Calculated properties

With DFT (r2SCAN), we obtain for CaWMoO7 (space group P-1, #2) a B_0 of 86 GPa.
Calculations on LiBe4Zn (space group F-43m) with DFT (r2SCAN) yield a B_0 of 95 GPa.
Calculations on Ca2Cr2Ge2C (space group I4/mmm, #139) with r2SCAN+rVV10 yield a B_0 of 82 GPa.
With DFT (r2SCAN), we obtain for NbNiSi (space group Pnma) a B_0 of 222 GPa.
With DFT (r2SCAN), we obtain for YbPb (space group P4/mmm, #123) a B_0 of 46 GPa.
With DFT-PBE, we obtain for NaIO4 (space group P3121, #152) a B_0 of 3 GPa.
With DFT (r2SCAN), we obtain for Ni5Zn3Al2 (space group P4/mmm, #123) a B_0 of 172 GPa.
With DFT (r2SCAN), we obtain for RbInMo2O8 (space group P-3m1, #164) a B_0 of 32 GPa.
With DFT (r2SCAN), we obtain for MoAlB4 (space group Immm) a B_0 of 254 GPa.
With DFT-PBE, we obtain for Ti2Ga (space group P63/mmc) a B_0 of 120 GPa.
Calculations on Yb3PbB (space group Pm-3m, #221) with DFT (r2SCAN) yield a B_0 of 49 GPa.
With r2SCAN+rVV10, we obtain for RhPtAg2Cd4 (space group P4mm, #99) a B_0 of 119 GPa.
With r2SCAN+rVV10, we obtain for CsRbSe (space group Pnma, #62) a B_0 of 17 GPa.
With DFT (r2SCAN), we obtain for Rh2MnIn (space group Fm-3m, #225) a B_0 of 173 GPa.
Calculations on NaTlSeS2 (space group Cmc21, #36) with r2SCAN+rVV10 yield a B_0 of 29 GPa.
With DFT (r2SCAN), we obtain for TiNb3Re4C2 (space group P4mm, #99) (no spin) a B_0 of 289 GPa.